Simulation summary

At the band alignment (HSE06, as a correction to r2SCAN+rVV10) level, the (100) face of terbium silver selenide TbAgSe2 (space group I4_1md, No. 109) (remark: a learned potential puts a cut that couldn't be used 0.10 J/m² lower; the crystal distorts in a learned potential; 4f levels left out) shows a HSE06 min(CBO, VBO) vs. GaAs of -0.79 eV, a HSE06 hole injection barrier from GaAs at the lowest-energy surface of -0.79 eV and a ΔEc relative to GaAs (HSE06, most stable surface) of 0.79 eV.
At the r2SCANh level, Zr8PoO8Se7 (space group R3, No. 146) shows a net magnetic moment μ of 0.00 μ_B/atom.